| Crystal | System | Theory | Remark | Result |
|---|---|---|---|---|
| a-InGaZnO4 cooled at a rate of 3 × 10¹² K/s | O atom (bonded to 1 In, 1 Ga and 1 Zn; to 2 In, 1 Ga and 1 Zn without the defect; 2.66 Å from the defect) at an O vacancy (charge 0; the missing O was bonded to 1 In, 1 Ga and 2 Zn; nearest metals Zn at 1.4 Å, Zn at 1.7 Å, In at 2.3 Å, Ga at 2.7 Å and Ga at 3.1 Å) | r²SCAN | such values missed their lab check; a learned potential made the glass; includes a lasting rearrangement of the glass; the sign means little, as η is near 1 | NQCC C_Q for ¹⁷O 4.76 MHz; quadrupolar asymmetry parameter ηQ 0.97 |
| amorphous mixed oxide of indium, gallium and zinc in the atomic proportions 4:1:1 | O atom (bonded to 3 In; 1.74 Å from the defect) at interstitial H (charge +1; as a hydroxyl; nearest metals In at 2.6 Å, In at 2.6 Å, In at 2.7 Å, In at 3.2 Å and In at 3.5 Å) | r²SCAN | such values missed their lab check; a learned potential made the glass; the structure isn't a minimum in HSE06; the sign means little, as η is near 1 | NQCC C_Q for ¹⁷O -4.00 MHz; quadrupolar asymmetry parameter ηQ 0.92 |
| amorphous In-Zn mixed oxide with a molar In-to-Zn ratio of 1:2 | O atom (bonded to 1 In and 3 Zn; 3.36 Å from the defect) at interstitial H (charge -1; as H on metal; nearest metals Zn at 1.6 Å, Zn at 1.8 Å, Zn at 2.3 Å, Zn at 3.1 Å and In at 3.3 Å) | r²SCAN | such values missed their lab check; a learned potential made the glass; usually not the lowest form at this charge; includes a lasting rearrangement of the glass | NQCC C_Q for ¹⁷O -3.43 MHz; quadrupolar asymmetry parameter ηQ 0.47 |
| amorphous mixed oxide of indium, gallium and zinc in the atomic proportions 5:1:6 | O atom (bonded to 2 In and 2 Zn; 3.38 Å from the defect) at an O vacancy holding two H (charge 0; as two H on metals; the missing O was bonded to 1 In, 1 Ga and 1 Zn; nearest metals Zn at 1.9 Å, Ga at 1.9 Å, In at 2.3 Å, Zn at 3.4 Å and Zn at 3.5 Å) | r²SCAN | such values missed their lab check; a learned potential made the glass; the sign means little, as η is near 1 | NQCC C_Q for ¹⁷O 3.43 MHz; quadrupolar asymmetry parameter ηQ 0.93 |
| amorphous In-Ga-Zn oxide (In:Ga:Zn = 10:1:1) | O atom (bonded to 4 In at 2.17 to 2.59 Å), defect-free, quenched sample 2 | LAK on r²SCAN geometries | such values missed their lab check; a learned potential made the glass | NQCC C_Q for ¹⁷O 2.62 MHz |
| amorphous mixed oxide of indium, gallium and zinc in the atomic proportions 2:1:2 | O atom (bonded to 1 In and 2 Ga; to 2 In and 2 Ga without the defect; 2.99 Å from the defect) at an O vacancy holding two H (charge +2; as one H on metal and a hydroxyl; the missing O was bonded to 1 In, 1 Ga and 2 Zn; nearest metals Zn at 1.8 Å, Zn at 2.0 Å, Ga at 2.2 Å, In at 2.9 Å and Zn at 3.3 Å) | r²SCAN | such values missed their lab check; a learned potential made the glass | NQCC C_Q for ¹⁷O 4.90 MHz; quadrupolar asymmetry parameter ηQ 0.32 |
| amorphous In-Ga-Zn oxide (In:Ga:Zn = 3:1:2) | O atom (bonded to 1 In and 2 Zn; 3.12 Å from the defect) at an O vacancy holding one H (charge -1; as H on metal; the missing O was bonded to 1 In, 1 Ga and 2 Zn; nearest metals Zn at 1.9 Å, Ga at 1.9 Å, Zn at 2.4 Å, In at 3.2 Å and Ga at 3.4 Å) | HSE06 on r²SCAN geometries | such values missed their lab check; a learned potential made the glass; it may ionize in a larger cell; metals trap two of the electrons, and in HSE06 such forms are almost never as stable as charge +1 | NQCC C_Q for ¹⁷O 4.97 MHz |
| amorphous In-Ga mixed oxide with a molar In-to-Ga ratio of 1:1 | O atom (bonded to 2 In and 1 Ga; to 3 In and 1 Ga without the defect; 2.06 Å from the defect) at an O vacancy (charge +2; the missing O was bonded to 1 In and 2 Ga; nearest metals In at 2.1 Å, Ga at 2.2 Å, Ga at 2.3 Å, Ga at 2.7 Å and Ga at 3.2 Å) | HSE06 on r²SCAN geometries | such values missed their lab check; a learned potential made the glass; includes a lasting rearrangement of the glass | NQCC C_Q for ¹⁷O -3.56 MHz |